First-principles data

In$_2$TiO$_5$ (space group Pnma), carriers: electrons
functional: HSE06 with spin-orbit coupling where it matters, over all directions
mean electron effective mass: 0.33 electron masses

y-Y$_2$Si$_2$O$_7$
functional: r²SCAN
lattice thermal conductivity in its best direction at 300 K by the Boltzmann equation in r2SCAN: 8.05 W/(m K)

NaBaY(BO$_3$)$_2$ (space group R$\bar{3}$)
functional: r²SCAN
volume: 13.5 Å³ per atom

TiCr2 (space group Fd-3m), (210) surface, no spin
functional: r²SCAN
work function: 3.87 eV

ordered MgTe$_{0.5}$Se$_{0.5}$ (space group R3m)
functional: AMSET without the carriers' screening of phonons (r²SCAN's bands fitted to HSE06's, with spin-orbit coupling)
mobility of electrons at 900 K by AMSET: 37 cm²/(V s)
peak power factor with electrons at 900 K by AMSET: 5.0 μW/(cm K²)
Seebeck coefficient with 10¹⁹ electrons per cm³ at 900 K by AMSET: -256 μV/K
peak figure of merit with electrons at 900 K for an assumed lattice: 0.30
mobility of electrons at 900 K by AMSET along the second-best axis: 37 cm²/(V s)
rate at which polar phonons scatter electrons in the pure crystal at 900 K: 187.5 per ps

BaNb$_4$O$_{10}$ (space group P1)
functional: r²SCAN
calculated band gap: 0.00 eV

Nb2Cr2C3 (space group C2/m)
functional: GGA-PBEsol
formation energy: -0.45 eV per atom

Li2SnSe3 (space group Cc)
functional: r²SCAN
lattice thermal conductivity in its best direction at 300 K by the Boltzmann equation in r2SCAN: 4.02 W/(m K)

Ca$_5$V$_3$O$_{13}$ (space group P6$_3$/m)
functional: HSE
calculated band gap: 3.43 eV

MgVO$_3$ (space group Cmcm)
functional: HSE
bulk modulus in HSE06: 121 GPa
shear modulus in HSE06: 39 GPa
Young's modulus in HSE06: 106 GPa

Mg$_2$TiO$_4$ (space group C2/m)
functional: a fit to the RPA's screening (on r²SCAN's bands)
inverse range of the screening: 1.35 Å⁻¹

Mg$_4$Ag$_5$In (space group P4/mmm)
functional: r²SCAN
density: 6.77 g/cm³
energy above competing phases: 18 meV/atom
cohesive energy: 2.54 eV/atom
states at Fermi level: 0.27 per eV per atom

ScCoGa3 (space group Pnma)
functional: r²SCAN
volume: 15.9 Å³ per atom

V$_4$C$_3$H (space group R$\bar{3}$m)
functional: r²SCAN
resistivity at 300 K of a square wire 8 nm wide in r2SCAN, with any correction for spin-orbit coupling: 33.0 μΩ cm
Drude lifetime of the electrons at 300 K in r2SCAN, with any correction for spin-orbit coupling: 25.2 fs
phonon-limited resistivity at 77 K by Ziman's formula in r2SCAN, with any correction for spin-orbit coupling: 1.26 μΩ cm
plasma energy in r2SCAN, with any correction for spin-orbit coupling: 2.87 eV
rise of the phonon-limited resistivity with temperature at 300 K in r2SCAN, with any correction for spin-orbit coupling: 0.471 % per K
ratio of the highest to the lowest resistivity by direction in r2SCAN, with any correction for spin-orbit coupling: 2.88

ordered LiTa$_{0.25}$Nb$_{0.75}$O$_3$ (space group R3)
functional: r²SCAN
formation energy: -2.83 eV per atom

Ca3Rh7B2 (space group R-3m), (10-14) surface
functional: r²SCAN
work function: 3.40 eV

La6MoO12 (space group R-3), (41-50) surface
functional: r²SCAN
remark: perhaps lowered by a distortion
surface energy: 0.85 J/m²

CaY$_2$O$_2$ (space group I4/mmm), wavelength: 1550, thickness: 10
functional: GGA-PBEsol
redness a*: 15
yellowness b*: 55
chroma C*: 57
share of sunlight that a flat surface absorbs: 53 %
transmittance of daylight through a film 10 nm thick: 84 %
width of the hyperbolic range of photon energy: 0.05 eV

Sr$_9$Ni$_7$O$_{21}$ (space group R$\bar{3}$c)
functional: r²SCAN+U, quasi-harmonic to first order
mean linear thermal expansion at 300 K by r2SCAN+U: 9.3 10⁻⁶/K
mean linear thermal expansion from 300 to 1000 K by r2SCAN+U: 10.6 10⁻⁶/K
mean Grüneisen parameter at 300 K by r2SCAN+U: 1.19
thermal pressure coefficient at 300 K by r2SCAN+U: 3.10 MPa/K

Al$_2$BiAs(110) (space group P$\bar{4}$m2)
functional: r²SCAN+rVV10
surface energy: 0.79 J/m²

Ga4AsP3 (space group P-43m)
functional: HSE
calculated band gap: 1.95 eV
measured: GaP0.75As0.25 (alloy, F-43m): band gap 2.12 eV (300 K, indirect, single-crystal epitaxial film, optical measurement)

Mg$_6$Sn$_2$Ge (space group P$\bar{3}$m1)
functional: r²SCAN
formation energy: -0.28 eV per atom

Ni$_2$V$_4$O$_9$ (space group Cc)
functional: r²SCAN+U, with HSE06's ε∞
static dielectric constant: 26.1

KCuTiSe$_3$ (space group P2$_1$/m)
functional: HSE
lattice thermal conductivity in its best direction at 300 K by the Boltzmann equation in HSE06: 2.66 W/(m K)
rise in the lattice thermal conductivity in HSE06 at 300 K with one isotope of each element: 0.51 %